Calculated properties

- B₄Rh₅ (P6₃/mmc, no. 194): LAK D(E) averaged from about 0.4 eV below to about 0.4 eV above EF 0.306 states/eV per atom
- HfS₂Se₂W (P3m1, no. 156), at 1 GPa: vdW-DF-cx D(E) averaged from about 0.4 eV below to about 0.4 eV above EF 0.187 states/eV per atom
- Cu₁₀ScSr (P6/mmm, no. 191), ε_[0001] = +3%, uniaxial: RPBE D(E) averaged from about 0.4 eV below to about 0.4 eV above EF 0.494 states/eV per atom, E(ε) − E(0) 5.691 meV atom⁻¹, uniaxial stress σ (positive in tension) 3.739 GPa
- NbMo2ReS8 (P3m1), +3% biaxial strain in the (0001) plane: rev-vdW-DF2 D(E) averaged from about 0.4 eV below to about 0.4 eV above EF 0.384 states/eV per atom, spin polarization ratio near the Fermi energy 2.87 %, E(ε) − E(0) 22.26 meV atom⁻¹, mean in-plane stress (negative in compression) 6.543 GPa
- Fe13Co3 (P4/mmm): WC D(E) averaged from about 0.4 eV below to about 0.4 eV above EF 0.763 states/eV per atom, spin polarization ratio near the Fermi energy 7.40 %, maximum atom-resolved spin moment 2.537 μ_B
- MoS₈TiW₂ (P3m1, no. 156): GFN1-xTB (tight binding) D(E) averaged from about 0.4 eV below to about 0.4 eV above EF 0.252 states/eV per atom
- CoNi₂RuSi₈ (Cmmm, no. 65), at 8 GPa: PBE D(E) averaged from about 0.4 eV below to about 0.4 eV above EF 0.258 states/eV per atom
- RuSe₄Sn (Cmmm, no. 65): PBEsol D(E) averaged from about 0.4 eV below to about 0.4 eV above EF 0.868 states/eV per atom
- nickel digermanide (NiGe₂) (Cmce, no. 64), -1% isotropic strain within the (001) plane: vdW-DF-cx D(E) averaged from about 0.4 eV below to about 0.4 eV above EF 0.367 states/eV per atom, mean in-plane stress (negative in compression) -2.697 GPa
- B₂N₃Sc (P3m1, no. 156): rev-vdW-DF2 (remark: doubtful: the average over energy may be far from the value at the Fermi level itself, and can even change the other way) D(E) averaged from about 0.4 eV below to about 0.4 eV above EF 0.423 states/eV per atom
- C₃Ge₄Si₇ (R3m, no. 160), -2% isotropic strain within the (0001) plane: GFN1-xTB (tight binding) D(E) averaged from about 0.4 eV below to about 0.4 eV above EF 0.134 states/eV per atom
- NbS₄Se₄TaW₂ (P6̄m2, no. 187): LDA D(E) averaged from about 0.4 eV below to about 0.4 eV above EF 0.395 states/eV per atom
- Ag₉BiInSn (Amm2, no. 38): PBEsol D(E) averaged from about 0.4 eV below to about 0.4 eV above EF 0.286 states/eV per atom
- CGePb₂ (Cm, no. 8): PBE D(E) averaged from about 0.4 eV below to about 0.4 eV above EF 0.357 states/eV per atom
- CHf₃N₂ (P2/m, no. 10), (100)-plane biaxial strain: +3%, cell clamped out of plane: r²SCAN D(E) averaged from about 0.4 eV below to about 0.4 eV above EF 0.260 states/eV per atom, E(ε) − E(0) 41.23 meV atom⁻¹, mean in-plane stress (negative in compression) 17.62 GPa
- B2NP (P3m1): rev-vdW-DF2 D(E) averaged from about 0.4 eV below to about 0.4 eV above EF 0.275 states/eV per atom